1. F/Mo(110) with 28.6 F atoms nm⁻² adsorbed on the originally clean surface, reaction F(g) → F(surface), 0.84 nm^2 surface supercell: r2SCAN+rVV10 (remark: this method missed its lab check; a rebuilt layer, which a real surface needn't reach) cumulative average reaction energy up to this coverage, starting from zero -4.53 eV
2. initially bare Al(111), after adsorbing 3.6 O per nm², reaction 1/2 O2(g) → O(surface), 0.83 nm² cell: rev-vdW-DF2//r2SCAN+rVV10 (remark: r2SCAN+rVV10 missed its lab check) cumulative average reaction energy up to this coverage, starting from zero -4.59 eV, avg. reaction energy, initial coverage 1.2 nm⁻², final coverage as stated -4.69 eV
3. hydroxylated α-Al2O3(0001) with 15.3 bridging OH/nm², after adsorption of 0.7 HCl/nm², reaction HCl(g) → HCl(surface, split or whole), 1.37 nm^2 surface supercell: rev-vdW-DF2//r2SCAN+rVV10 (remark: not checked against measurements) cumulative average reaction energy up to this coverage, starting from zero -0.97 eV
4. anatase TiO2(101) following replacement of oxygen by bromine on the bare surface, 0.9 O/nm² removed and 2 Br added per O, reaction O(surface) + Br2(g) → 2 Br(surface) + 1/2 O2(g), 1.16 nm^2 surface supercell: r2SCAN+rVV10 (remark: not checked against measurements) cumulative average reaction energy up to this coverage, starting from zero 0.35 eV
5. HCl-dosed m-HfO2(-111), initially clean, at an uptake of 0.8 HCl nm⁻², reaction HCl(g) → HCl(surface, split or whole), 1.31 nm^2 surface supercell: RPBE//r2SCAN+rVV10 (remark: not checked against measurements) cumulative average reaction energy up to this coverage, starting from zero -1.24 eV
6. hydroxylated bixbyite In2O3(111), with 3.4 bridging OH per nm², after replacing 3.4 OH per nm² by F, reaction OH(surface) + 1/2 F2(g) → F(surface) + 1/2 O2(g) + 1/2 H2(g), 1.78 nm² cell: HSE06//r2SCAN+rVV10 (remark: not checked against measurements) cumulative average reaction energy up to this coverage, starting from zero -0.62 eV
7. initially bare Pt(111), after adsorbing 5.0 Cl per nm², reaction HCl(g) → Cl(surface) + 1/2 H2(g), 0.80 nm² cell: RPBE//r2SCAN+rVV10 (remark: r2SCAN+rVV10 missed its lab check; r2SCAN+rVV10's magnetism here may be an artefact) cumulative average reaction energy up to this coverage, starting from zero 0.05 eV
8. Br/Ir(111) with 7.9 Br atoms nm⁻² adsorbed on the originally clean surface, reaction Br(g) → Br(surface), 0.76 nm^2 surface supercell: r2SCAN+rVV10 (remark: this method missed its lab check) cumulative average reaction energy up to this coverage, starting from zero -2.89 eV
9. clean InP(110) surface after uptake of 10.9 H atoms/nm², reaction 1/2 H2(g) → H(surface), 1.47 nm^2 surface supercell: RPA@PBEsol//r2SCAN+rVV10 (remark: r2SCAN+rVV10 missed its lab check on metals; a rebuilt layer, which a real surface needn't reach) cumulative average reaction energy up to this coverage, starting from zero 0.01 eV
10. GaAs(110) slab with 8.9 HF per nm² adsorbed on its originally bare surface, reaction HF(g) → HF(surface, split or whole), 1.35 nm^2 surface supercell: rev-vdW-DF2//r2SCAN+rVV10 (remark: r2SCAN+rVV10 missed its lab check on metals) cumulative average reaction energy up to this coverage, starting from zero -0.69 eV, avg. reaction energy, initial coverage 6.7 nm⁻², final coverage as stated -0.58 eV
11. α-quartz SiO2(0001) with an initial geminal silanol density of 9.7 OH nm⁻², following HCl adsorption at 2.8 nm⁻², reaction HCl(g) → HCl(surface, split or whole), 1.44 nm^2 surface supercell: RPBE//r2SCAN+rVV10 (remark: not checked against measurements) cumulative average reaction energy up to this coverage, starting from zero -0.01 eV, avg. reaction energy, initial coverage 1.4 nm⁻², final coverage as stated -0.01 eV
12. H/Rh(111) with 8.0 H atoms nm⁻² adsorbed on the originally clean surface, reaction 1/2 H2(g) → H(surface), 0.75 nm^2 surface supercell: RPBE//r2SCAN+rVV10 (remark: r2SCAN+rVV10 missed its lab check; its electronic state is in doubt; r2SCAN+rVV10's magnetism here may be an artefact) cumulative average reaction energy up to this coverage, starting from zero -0.35 eV, avg. reaction energy, initial coverage 5.4 nm⁻², final coverage as stated -0.32 eV
13. clean AlN(10-10) surface after uptake of 8.6 Cl atoms/nm², reaction 1/2 Cl2(g) → Cl(surface), 0.93 nm^2 surface supercell: HSE06//r2SCAN+rVV10 (remark: not checked against measurements; a rebuilt layer, which a real surface needn't reach) cumulative average reaction energy up to this coverage, starting from zero -1.40 eV, avg. reaction energy, initial coverage 6.5 nm⁻², final coverage as stated 0.75 eV
14. H-adsorbed Si(100) (θ = 8.5 H/nm², clean starting surface: p(2×2), buckled dimers), reaction 1/2 H2(g) → H(surface), 1.18 nm^2 surface supercell: rev-vdW-DF2//r2SCAN+rVV10 (remark: r2SCAN+rVV10 missed its lab check on metals; a rebuilt layer, which a real surface needn't reach) cumulative average reaction energy up to this coverage, starting from zero -0.77 eV, avg. reaction energy, initial coverage 6.8 nm⁻², final coverage as stated -0.08 eV
15. rearranged bare (0001) surface of β-Si3N4 after chlorine replaces 1.3 nitrogen atoms per square nanometer in a ratio of 3 Cl to one N, reaction N(surface) + 3/2 Cl2(g) → 3 Cl(surface) + 1/2 N2(g), 1.50 nm^2 surface supercell: RPBE//r2SCAN+rVV10 (remark: not checked against measurements; a rebuilt layer, which a real surface needn't reach; its edge-sharing tetrahedra may be unusually reactive) cumulative average reaction energy up to this coverage, starting from zero -7.88 eV
16. (111) surface of cubic bixbyite Y2O3, initially clean, following adsorption of 4.6 HCl nm⁻², reaction HCl(g) → HCl(surface, split or whole), 1.94 nm^2 surface supercell: rev-vdW-DF2//r2SCAN+rVV10 (remark: not checked against measurements; a rebuilt layer, which a real surface needn't reach) cumulative average reaction energy up to this coverage, starting from zero -2.31 eV, avg. reaction energy, initial coverage 3.1 nm⁻², final coverage as stated -1.75 eV
17. N/Cu(100) with 1.0 N atoms nm⁻² adsorbed on the originally clean surface, reaction N(g) → N(surface), 1.01 nm^2 surface supercell: rev-vdW-DF2//r2SCAN+rVV10 (remark: r2SCAN+rVV10 missed its lab check) cumulative average reaction energy up to this coverage, starting from zero -4.67 eV
18. Si0.5Ge0.5(100)-(2×1):H surface (one H on each dimer atom) with 0.8 O per nm² then adsorbed, reaction O(g) → O(surface), 1.23 nm^2 surface supercell: r2SCAN+rVV10 (remark: this method missed its lab check on metals; a rebuilt layer, which a real surface needn't reach; one random arrangement of the alloy) cumulative average reaction energy up to this coverage, starting from zero -6.46 eV
19. hydroxylated wz-ZnO(0001) with a bridging OH density of 5.6 nm⁻², after HF adsorption to 7.4 nm⁻², reaction HF(g) → HF(surface, split or whole), 1.08 nm^2 surface supercell: RPBE//r2SCAN+rVV10 (remark: not checked against measurements; a rebuilt layer, which a real surface needn't reach; the polar slab has an unscreened field) cumulative average reaction energy up to this coverage, starting from zero -0.88 eV, avg. reaction energy, initial coverage 5.6 nm⁻², final coverage as stated -0.07 eV
20. rearranged bare (010) surface of β-Ga2O3 after fluorine replaces 10.2 oxygen atoms per square nanometer in a ratio of 2 F to one O, reaction O(surface) + F2(g) → 2 F(surface) + 1/2 O2(g), 1.37 nm^2 surface supercell: RPBE//r2SCAN+rVV10 (remark: not checked against measurements; a rebuilt layer, which a real surface needn't reach) cumulative average reaction energy up to this coverage, starting from zero -4.13 eV
21. 4H-SiC(0001), with one H on each top Si atom, after adsorbing 4.1 HCl per nm², reaction HCl(g) → HCl(surface, split or whole), 0.98 nm^2 surface supercell: r2SCAN+rVV10 (remark: this method missed its lab check on metals; a rebuilt layer, which a real surface needn't reach; on the hexagonally stacked one of this polytype's two terraces) cumulative average reaction energy up to this coverage, starting from zero -0.61 eV, avg. reaction energy, initial coverage 3.1 nm⁻², final coverage as stated -0.82 eV
22. initially bare CoSi2(111), ending in a Si-Co-Si trilayer, after adsorbing 12.8 F per nm², reaction 1/2 F2(g) → F(surface), 1.10 nm^2 surface supercell: r2SCAN+rVV10 (remark: not checked against measurements; a rebuilt layer, which a real surface needn't reach) cumulative average reaction energy up to this coverage, starting from zero -4.29 eV, avg. reaction energy, initial coverage 8.2 nm⁻², final coverage as stated -3.99 eV
23. clean TiN(100) surface after uptake of 22.4 H atoms/nm², reaction 1/2 H2(g) → H(surface), 0.71 nm^2 surface supercell: rev-vdW-DF2//r2SCAN+rVV10 (remark: not checked against measurements; a rebuilt layer, which a real surface needn't reach) cumulative average reaction energy up to this coverage, starting from zero 0.06 eV, avg. reaction energy, initial coverage 16.8 nm⁻², final coverage as stated 0.10 eV
24. Br/Au(100) with 17.8 Br atoms nm⁻² adsorbed on the originally clean surface, reaction Br(g) → Br(surface), 1.34 nm^2 surface supercell: rev-vdW-DF2//r2SCAN+rVV10 (remark: r2SCAN+rVV10 missed its lab check; a rebuilt layer, which a real surface needn't reach) cumulative average reaction energy up to this coverage, starting from zero -1.84 eV
25. InGaZnO4 (amorphous, initially bare) after 2-for-1 substitution of Cl for O at 1.7 O sites per square nanometer, reaction O(surface) + Cl2(g) → 2 Cl(surface) + 1/2 O2(g), 1.16 nm^2 surface supercell: r2SCAN+rVV10 (remark: not checked against measurements; one patch of a glass that a learned potential made) cumulative average reaction energy up to this coverage, starting from zero -2.29 eV
26. Cl/Ru(0001) with 7.9 Cl atoms nm⁻² adsorbed on the originally clean surface, reaction Cl(g) → Cl(surface), 0.76 nm^2 surface supercell: r2SCAN+rVV10 (remark: this method missed its lab check) cumulative average reaction energy up to this coverage, starting from zero -3.79 eV
27. initially bare NiSi(010), in the setting Pnma, whose b is the shortest axis, after adsorbing 0.9 Cl per nm², reaction HCl(g) → Cl(surface) + 1/2 H2(g), 1.13 nm² cell: RPBE//r2SCAN+rVV10 (remark: not checked against measurements; the starting surface has a lower form) cumulative average reaction energy up to this coverage, starting from zero -1.16 eV
28. surface-hydroxylated hexagonal La2O3(0001) with a rearranged, OH-bearing structure, after replacement of 7.5 × 10¹⁴ OH/cm² with Br, reaction OH(surface) + HBr(g) → Br(surface) + H2O(g), 1.20 nm^2 surface supercell: HSE06//r2SCAN+rVV10 (remark: not checked against measurements; a rebuilt layer, which a real surface needn't reach) cumulative average reaction energy up to this coverage, starting from zero -0.94 eV, avg. reaction energy, initial coverage 5.0 nm⁻², final coverage as stated -1.07 eV
29. GaN(0001), with OH on three in four of the top Ga atoms and H2O on the rest, after replacing 5.7 OH per nm² by Br, reaction OH(surface) + HBr(g) → Br(surface) + H2O(g), 1.05 nm² cell: HSE06//r2SCAN+rVV10 (remark: not checked against measurements; a rebuilt layer, which a real surface needn't reach; the polar slab has an unscreened field; the starting surface has a lower form) cumulative average reaction energy up to this coverage, starting from zero -0.51 eV, avg. reaction energy, initial coverage 2.9 nm⁻², final coverage as stated -0.33 eV